r2SCAN+rVV10 gives H substituting for O at the 180° domain wall on (010) in ferroelectric orthorhombic (Pca2_1) HfO2 (local Pbca stacking, sign-flipped tetragonal mode, zero polar-layer offset, charge state +1, defect at x = 0.25, y = 0.25, z = 0.25 in the nonpolar parent cell, O site of coordination number 4, 53 Å² of wall per defect) a smallest H bond length, most stable domain-wall configuration of 2.10 Å, a Bader charge of H at its most stable site at the domain wall of -0.65 e, a distance from H to its nearest bonded neighbor in the preferred domain of 2.10 Å and a Bader charge of H in its preferred domain of -0.65 e. r2SCAN+rVV10 predicts that a proton bound to O at the 180° domain wall on (11-20) in R3c LiTaO3 (the Y wall, charge +1, defect at (0.25, 0.625, 0.875) of the non-polar parent's rhombohedral cell, one defect per 81 Å² of wall) has a smallest H bond length, most stable domain-wall configuration of 0.99 Å, a Bader charge of H at its most stable site at the domain wall of 0.62 e, a distance from H to its nearest bonded neighbor in the preferred domain of 0.99 Å and a Bader charge of H in its preferred domain of 0.60 e. r2SCAN+rVV10 gives a proton bound to O at the 180° domain wall on (100) in tetragonal BaTiO3 (a and b constrained to SrTiO3 substrate values, total defect charge q = +1, defect at x, y, z = (0.5, 0, 0.5) in the non-polar parent phase cell, one per 65 Å² of wall area) a smallest H bond length, most stable domain-wall configuration of 0.97 Å, a Bader charge of H at its most stable site at the domain wall of 0.55 e, a distance from H to its nearest bonded neighbor in the preferred domain of 0.97 Å and a Bader charge of H in its preferred domain of 0.55 e.